Crystal  Case  Method  Remark  Result
bare Ta(110)  surface Ta atom (bonded to 2 H and 10 Ta, and to S of the adsorbate; 0.1 Å above the adsorbate-free surface's top heavy atom) beside reacted H2S (split into S (on Ta) and 2 × H (on Ta)), coverage 0.81 per nm²  r2SCAN ΔSCF on r2SCAN+rVV10 geometries  other products may be lower  core-level Ta 4f7/2 binding energy (from the Fermi level, calibrated to one measured line) 22.34 eV; core-level Ta 4f7/2 binding-energy shift (relative to the substrate's own line) 0.77 eV; initial-state part of the Ta 4f7/2 shift (relative to the substrate's own line) 0.86 eV; final-state (screening) part of the Ta 4f7/2 shift (relative to the substrate's own line) -0.09 eV
clean (100) facet of the cubic polymorph of TaN (distorted structure)  surface Ta atom (bonded to 5 N, and to Cl of the adsorbate; 0.6 Å below the adsorbate-free surface's top heavy atom; one of 2 alike) beside intact adsorbed BCl3, adsorbed at a surface density of 0.65 × 10¹⁴ per cm²  PBEsol ΔSCF on r2SCAN+rVV10 geometries  its lab check passed, but had no case like this; the thin slab distorts; the surface is metastable, as it has a lower form; the slab is probably too thin, so it may be 0.4 eV off; its calibration, in a metal, may not carry over; a bond of the surface opens  core-level Ta 4f7/2 binding energy (from the Fermi level, calibrated to one measured line) 23.71 eV